Computed values

Calculations on neutral Se_{i} in Sc4BiSe3 [Pmmm] (32-atom simulation cell, with respect to the elemental phases) with r²SCAN yield a formation energy of 1.5 eV.
With r²SCAN+SOC, we obtain for a neutral Se interstitial in Mg2Cd2SeTe3 [R3m] (32-atom cell, from the pure elements) (remark: doubtful: it includes the strain energy of another functional's geometry) a formation energy of 1.2 eV.
With r²SCAN+rVV10, we obtain for neutral Ta_{Fe} in Ti2TaFe [P4/mmm] (32-atom simulation cell, with respect to the elemental phases) a formation energy of 1.8 eV.
Calculations on a neutral Ni vacancy (site 2 of 3) in PtNi3 [Cmmm] (32-atom cell, Ni-rich) with r²SCAN yield a formation energy of 1.3 eV.
With SevenNet-l3i5 (machine-learned potential), we obtain for a neutral In interstitial in Hf9TiIn2 [P4/mmm] (24-atom cell, from the pure elements) a formation energy of 2.5 eV.
With HSE, we obtain for neutral V_{Pt} (next to 12 Pt) in Pt7Ag [Fm-3m] (silver-rich, 32 atoms/cell) (remark: doubtful: it includes the strain energy of another functional's geometry) a formation energy of 1.5 eV.
With PET-OMat-S (machine-learned potential), we obtain for a neutral N interstitial in V5Mo4 [I4/mmm] (27-atom cell, Mo-rich) a formation energy of -1.8 eV.
Calculations on neutral P_{i} in Ca2MnPd7P3 [I-4m2] (26-atom simulation cell, with respect to the elemental phases) with GGA-PBEsol yield a formation energy of 0.3 eV.
With GGA-PBEsol, we obtain for neutral V_{Ga} (next to 1 Ga, 2 S and 1 Se) in a sheet of Ga4TeSeS2 (32-atom simulation cell, with respect to the elemental phases) a formation energy of 2.7 eV.
Calculations on neutral Y_{In} in YZnIn2 [P4/mmm] (32-atom simulation cell, with respect to the elemental phases) with HSE (remark: doubtful: it includes the strain energy of another functional's geometry) yield a formation energy of 0.8 eV.
Calculations on neutral V_{Si} (6-fold site) in Pt2PdSi4 [R-3m] (28-atom simulation cell, with respect to the elemental phases) with r²SCAN yield a formation energy of 1.0 eV.
Calculations on a neutral Ge vacancy in SrRuGe3 [P63/mmc] (30-atom cell, from the pure elements) with r²SCAN yield a formation energy of 1.5 eV.
Calculations on a neutral Ti-on-Hf antisite in Hf2TiGeO8 [P2/m] (24-atom cell, from the pure elements) with HSE (remark: doubtful) yield a formation energy of 1.1 eV.
Calculations on neutral V_{O} (3-fold site) in Ca2FeIrO6 [C2/m] (40-atom simulation cell, with respect to the elemental phases) with GGA-PBEsol (remark: not the ground state; doubtful) yield a formation energy of 2.8 eV.
Calculations on neutral Se_{Ge} in Y6Ge2As3Se [P-1] (36-atom simulation cell, with respect to the elemental phases) with DFT-LDA (remark: doubtful: it includes the strain energy of another functional's geometry) yield a formation energy of -3.0 eV.
With r²SCAN+rVV10, we obtain for neutral V_{Ag} in NiAgCu6 [Pm] (32-atom simulation cell, with respect to the elemental phases) (remark: doubtful: it includes the strain energy of another functional's geometry) a formation energy of 0.7 eV.
Calculations on neutral V_{C} (site 2 of 2) in HfWC [P31m] (27-atom simulation cell, with respect to the elemental phases) with r²SCAN yield a formation energy of 2.7 eV.
Calculations on neutral v_{O} (next to 1 V) in Sr4MoVO8 [Cmmm] (28-atom simulation cell, with respect to the elemental phases) with GGA-PBEsol (remark: doubtful) yield a formation energy of 5.3 eV.
With GGA-PBEsol, we obtain for neutral V_{Ga} (site 1 of 2) in In2GaN3 [R3] (24-atom simulation cell, with respect to the elemental phases) a formation energy of 7.4 eV.
Calculations on neutral V_{Se} (site 1 of 4) in TaW2MoSe8 [P-6m2] (36-atom simulation cell, with respect to the elemental phases) with HSE (remark: doubtful: it includes the strain energy of another functional's geometry) yield a formation energy of 3.3 eV.
With OFR2, we obtain for a neutral Hf vacancy (site 1 of 2) in TiHf2NbO8 [Cmm2] (24-atom cell, from the pure elements) (remark: doubtful: it includes the strain energy of another functional's geometry) a formation energy of 10.5 eV.
With SevenNet-0 (machine-learned potential), we obtain for neutral Sb_{P} (site 1 of 2) in Al6P2As3Sb [Pm] (72-atom simulation cell, with respect to the elemental phases) a formation energy of 1.1 eV.
Calculations on a neutral As vacancy (site 8 of 8) in In5Al3As8 [Pm] (32-atom cell, from the pure elements) with r²SCAN+D3(BJ) (remark: doubtful: it includes the strain energy of another functional's geometry) yield a formation energy of 3.3 eV.
With r²SCAN+D4, we obtain for neutral O_{i} in Mg2HgZn2Se5 [Cm] (30-atom simulation cell, with respect to the elemental phases) a formation energy of -0.5 eV.
With r²SCAN, we obtain for neutral O_{i} in NaBaZrNbO6 [F-43m] (30-atom simulation cell, with respect to the elemental phases) a formation energy of 2.7 eV.
Calculations on a neutral S vacancy (next to 4 Zn) in MgZn3S2Se2 [R3m] (32-atom cell, from the pure elements) with SevenNet-l3i5+D3(BJ) (machine-learned potential) yield a formation energy of 4.1 eV.
Calculations on neutral Mg_{La} in MgLa2Zn [Fm-3m] (32-atom simulation cell, with respect to the elemental phases) with r²SCAN yield a formation energy of 0.6 eV.
Calculations on neutral Co_{Al} (site 1 of 7) in CoAl3 [P-1] (cobalt-rich, 32 atoms/cell) with GGA-PBEsol yield a formation energy of 0.6 eV.
Calculations on neutral V_{Cu} (next to 1 Cu and 11 Pd) in Pd13Cu3 [Amm2] (palladium-rich, 32 atoms/cell) with PET-OMAD-S (machine-learned potential) yield a formation energy of 1.4 eV.
With GGA-PBEsol, we obtain for neutral In_{i} in RbLi2InCl6 [R-3] (30-atom simulation cell, with respect to the elemental phases) a formation energy of 1.4 eV.
Calculations on a neutral Cu-on-In antisite in CuIn2AsTe2 [I-4m2] (30-atom cell, from the pure elements) with r²SCAN yield a formation energy of 1.3 eV.
With AM05, we obtain for a neutral Ru-on-Mn antisite (site 2 of 4) in NbMn8Ru3 [P3m1] (36-atom cell, from the pure elements) (remark: doubtful: it includes the strain energy of another functional's geometry) a formation energy of 0.5 eV.